formula & space group & method & result \\
\hline
alpha-cobaltous sulfate & - & r2SCAN+U & rms displacement at 298 K (O, a) 0.103 Å; rms displacement at 298 K (O, b) 0.092 Å; rms displacement at 298 K (O, c) 0.090 Å \\
Ba2Ag2TeSeF2 & P4mm & r2SCAN & rms displacement at 298 K (Ag, c) 0.147 Å; rms displacement at 298 K (Ag, perpendicular to c) 0.176 Å; rms displacement at 298 K (Ba, c) 0.116 Å; rms displacement at 298 K (Ba, perpendicular to c) 0.099 Å; rms displacement at 298 K (Te, c) 0.125 Å; rms displacement at 298 K (Te, perpendicular to c) 0.107 Å \\
orthorhombic K$_2$AgP & Cmcm & r2SCAN+rVV10 & rms displacement at 298 K (P, a) 0.148 Å; rms displacement at 298 K (P, b) 0.109 Å; rms displacement at 298 K (P, c) 0.121 Å \\
tetragonal americium(III) oxybromide & P4/nmm & r2SCAN+rVV10 & rms displacement at 298 K (Am, c) 0.117 Å; rms displacement at 298 K (Am, perpendicular to c) 0.075 Å; rms displacement at 298 K (O, c) 0.124 Å; rms displacement at 298 K (O, perpendicular to c) 0.080 Å; rms displacement at 298 K (Br, c) 0.116 Å; rms displacement at 298 K (Br, perpendicular to c) 0.112 Å \\
AgCuHgSnS4 & I-4 & r2SCAN & rms displacement at 298 K (Sn, c) 0.106 Å; rms displacement at 298 K (Sn, perpendicular to c) 0.102 Å; rms displacement at 298 K (S, c) 0.119 Å; rms displacement at 298 K (S, perpendicular to c) 0.118 Å \\
tetragonal Ba$_5$Ho$_8$Zn$_4$O$_{21}$ & I4/m & r2SCAN & rms displacement at 298 K (Ba, c) 0.080 Å; rms displacement at 298 K (Ba, perpendicular to c) 0.084 Å; rms displacement at 298 K (Ho, c) 0.062 Å; rms displacement at 298 K (Ho, perpendicular to c) 0.062 Å; rms displacement at 298 K (Zn, c) 0.074 Å; rms displacement at 298 K (Zn, perpendicular to c) 0.072 Å \\
monoclinic Hf$_2$TiNi$_2$Rh$_2$As$_4$ & Pm & r2SCAN & rms displacement at 298 K (Ni, a) 0.084 Å; rms displacement at 298 K (Ni, b) 0.075 Å; rms displacement at 298 K (Ni, c) 0.075 Å; rms displacement at 298 K (Rh, a) 0.075 Å; rms displacement at 298 K (Rh, b) 0.076 Å; rms displacement at 298 K (Rh, c) 0.076 Å \\
rhombohedral GdZnPO & R$\bar{3}$m & r2SCAN & rms displacement at 298 K (Gd, c) 0.068 Å; rms displacement at 298 K (Gd, perpendicular to c) 0.068 Å; rms displacement at 298 K (Zn, c) 0.099 Å; rms displacement at 298 K (Zn, perpendicular to c) 0.089 Å; rms displacement at 298 K (P, c) 0.076 Å; rms displacement at 298 K (P, perpendicular to c) 0.079 Å \\
tetragonal TbCr$_4$Al$_8$ & I4/mmm & r2SCAN & rms displacement at 298 K (Tb, c) 0.074 Å; rms displacement at 298 K (Tb, perpendicular to c) 0.073 Å; rms displacement at 298 K (Cr, c) 0.067 Å; rms displacement at 298 K (Cr, perpendicular to c) 0.066 Å; rms displacement at 298 K (Al, c) 0.083 Å; rms displacement at 298 K (Al, perpendicular to c) 0.076 Å \\
rhombohedral Ba$_3$SrBiO$_6$ & R$\bar{3}$ & r2SCAN & rms displacement at 298 K (O, c) 0.105 Å; rms displacement at 298 K (O, perpendicular to c) 0.123 Å \\
trigonal Ca$_3$Mg$_2$Cu$_2$Sb$_4$ & P$\bar{3}$m1 & r2SCAN+rVV10 & rms displacement at 298 K (Sb, c) 0.103 Å; rms displacement at 298 K (Sb, perpendicular to c) 0.090 Å \\
tetragonal ordered Ag$_2$Te$_{0.5}$Se$_{2.5}$ & I4/m & r2SCAN & rms displacement at 298 K (Ag, c) 0.128 Å; rms displacement at 298 K (Ag, perpendicular to c) 0.121 Å; rms displacement at 298 K (Te, c) 0.084 Å; rms displacement at 298 K (Te, perpendicular to c) 0.108 Å; rms displacement at 298 K (Se, c) 0.152 Å; rms displacement at 298 K (Se, perpendicular to c) 0.136 Å \\
tetragonal ZnMnGa$_4$S$_8$ & P$\bar{4}$ & r2SCAN & rms displacement at 298 K (Zn, c) 0.113 Å; rms displacement at 298 K (Zn, perpendicular to c) 0.103 Å; rms displacement at 298 K (Mn, c) 0.118 Å; rms displacement at 298 K (Mn, perpendicular to c) 0.104 Å; rms displacement at 298 K (Ga, c) 0.094 Å; rms displacement at 298 K (Ga, perpendicular to c) 0.098 Å \\
trigonal Sr$_3$Te$_2$Se & P$\bar{3}$m1 & r2SCAN+rVV10 & rms displacement at 298 K (Sr, c) 0.104 Å; rms displacement at 298 K (Sr, perpendicular to c) 0.103 Å; rms displacement at 298 K (Te, c) 0.100 Å; rms displacement at 298 K (Te, perpendicular to c) 0.101 Å; rms displacement at 298 K (Se, c) 0.103 Å; rms displacement at 298 K (Se, perpendicular to c) 0.100 Å \\
orthorhombic LiMnF$_4$·H$_2$O & Pnma & r2SCAN+U & rms displacement at 298 K (O, a) 0.139 Å; rms displacement at 298 K (O, b) 0.123 Å; rms displacement at 298 K (O, c) 0.122 Å; rms displacement at 298 K (H, a) 0.211 Å; rms displacement at 298 K (H, b) 0.197 Å; rms displacement at 298 K (H, c) 0.204 Å \\
tetragonal cerium(IV) orthosilicate & I4$_1$/amd & r2SCAN & rms displacement at 298 K (Ce, c) 0.058 Å; rms displacement at 298 K (Ce, perpendicular to c) 0.065 Å; rms displacement at 298 K (Si, c) 0.054 Å; rms displacement at 298 K (Si, perpendicular to c) 0.067 Å; rms displacement at 298 K (O, c) 0.074 Å; rms displacement at 298 K (O, perpendicular to c) 0.092 Å \\
RbGd3F10 & P63mc & r2SCAN & rms displacement at 298 K (Rb, c) 0.158 Å; rms displacement at 298 K (Rb, perpendicular to c) 0.131 Å; rms displacement at 298 K (Gd, c) 0.072 Å; rms displacement at 298 K (Gd, perpendicular to c) 0.073 Å; rms displacement at 298 K (F, c) 0.112 Å; rms displacement at 298 K (F, perpendicular to c) 0.114 Å \\
InRhF6 & R-3 & r2SCAN & rms displacement at 298 K (In, c) 0.078 Å; rms displacement at 298 K (In, perpendicular to c) 0.084 Å; rms displacement at 298 K (Rh, c) 0.072 Å; rms displacement at 298 K (Rh, perpendicular to c) 0.077 Å; rms displacement at 298 K (F, c) 0.117 Å; rms displacement at 298 K (F, perpendicular to c) 0.109 Å \\
jeremejevite Al$_6$(BO$_3$)$_5$F$_3$ & - & r2SCAN & rms displacement at 298 K (Al, c) 0.055 Å; rms displacement at 298 K (Al, perpendicular to c) 0.058 Å; rms displacement at 298 K (B, c) 0.061 Å; rms displacement at 298 K (B, perpendicular to c) 0.060 Å; rms displacement at 298 K (O, c) 0.065 Å; rms displacement at 298 K (O, perpendicular to c) 0.064 Å \\
CuInTeS & Cc & r2SCAN+rVV10 & rms displacement at 298 K (Cu, a) 0.136 Å; rms displacement at 298 K (Cu, b) 0.134 Å; rms displacement at 298 K (Cu, c) 0.127 Å; rms displacement at 298 K (In, a) 0.116 Å; rms displacement at 298 K (In, b) 0.113 Å; rms displacement at 298 K (In, c) 0.115 Å \\
triclinic Ca$_2$CrN$_3$ & P$\bar{1}$ & r2SCAN & rms displacement at 298 K (Ca, a) 0.097 Å; rms displacement at 298 K (Ca, b) 0.079 Å; rms displacement at 298 K (Ca, c) 0.081 Å; rms displacement at 298 K (Cr, a) 0.068 Å; rms displacement at 298 K (Cr, b) 0.061 Å; rms displacement at 298 K (Cr, c) 0.061 Å \\
tetragonal Ba$_2$SnO$_2$Se$_2$ & I4/mmm & r2SCAN & rms displacement at 298 K (Se, c) 0.084 Å; rms displacement at 298 K (Se, perpendicular to c) 0.096 Å \\
rhombohedral Ba$_3$AgUS$_6$ & R$\bar{3}$c & r2SCAN+rVV10 & rms displacement at 298 K (S, c) 0.125 Å; rms displacement at 298 K (S, perpendicular to c) 0.121 Å \\
monoclinic Rb$_2$PbPuSe$_4$ & P2/m & r2SCAN+rVV10 & rms displacement at 298 K (Pu, a) 0.091 Å; rms displacement at 298 K (Pu, b) 0.085 Å; rms displacement at 298 K (Pu, c) 0.098 Å; rms displacement at 298 K (Se, a) 0.111 Å; rms displacement at 298 K (Se, b) 0.108 Å; rms displacement at 298 K (Se, c) 0.109 Å \\